* La₆Co₃Ag (P2₁/m, #11): r2SCAN calculated bandgap energy 0.00 eV